First-principles data

## wurtzite AlN (P63mc), Ge on Al's site next to interstitial N, charge -2, Cs symmetry, local vibrational mode: the highest of 2, mostly of atoms other than the defect's N
RPBE at r2SCAN's lattice results
harmonic wavenumber: 1027 cm-1

## amorphous SiO2 with 4.1 OH per nm², band of the O-H stretch of weakly hydrogen-bonded OH bonded to Hf and Si (one mode per cell) at the reacting site before the step (O)2HfCl2* + H2O → (O)2HfCl(OH)* + HCl (earlier: HfCl4 binds at O-H and loses Cl as HCl, then the grafted group loses Cl as HCl to another O-H), 1.5 nm² cell
rev-vdW-DF2 results
remark: such values missed their lab check in r2SCAN+rVV10; one small patch, and a learned potential made the glass
harmonic wavenumber: 3504 cm-1

## clean Ir(111), band of the antisymmetric C-H stretch of CH3 bonded to Si (4 modes per cell) at the reacting site after the step SiMe3* → SiMe2* + Me* (earlier: SiMe3(NMe2) dissociates at its bond to NMe2), 1.0 nm² cell
PBEsol results
remark: such values missed their lab check in r2SCAN+rVV10; the product may have lower forms
harmonic wavenumber (intensity-weighted mean): 2994 cm-1

## β-Si3N4(10-10) with surface densities of 4.5 nm⁻² for NH2 and 4.5 nm⁻² for NH, band of the antisymmetric Si-N stretch of NH bonded to two Si (one mode per cell) at the reacting site after the step N-H* + SiMe3(NMe2) → N-SiMe3* + HNMe2, 1.3 nm² cell
PBEsol results
remark: such values missed their lab check in r2SCAN+rVV10; the product may have lower forms
harmonic wavenumber: 933 cm-1